Within rev-vdW-DF2, the reaction CH3F* → CH3* + F* on Mo(321) (remark: this method missed its lab check) is found to have an activation barrier relative to the adsorbed reactant of 0.37 eV and an ETS relative to the gas-phase reactant of -0.12 eV.
Within rev-vdW-DF2, the surface reaction NH3_ads → NH2_ads + H_ads on Al3Sc(111), Al/Sc termination (remark: this method missed its lab check) is found to have an activation barrier relative to the adsorbed reactant of 1.22 eV and an ETS relative to the gas-phase reactant of 0.19 eV.
the dissociation of adsorbed W(CH2)(CH3) into adsorbed W(CH3) and CH2 on the Si-terminated (112) surface of tetragonal WSi2 was studied in optB88-vdW//rev-vdW-DF2 (remark: the same calculation in rev-vdW-DF2 missed its lab check), where its activation barrier relative to the adsorbed reactant equals 1.19 eV.
Within RPBE//rev-vdW-DF2, TiH_ad → Ti_ad + H_ad on TiN (100) (N/Ti termination) is found to have an activation barrier relative to the adsorbed reactant of 1.11 eV.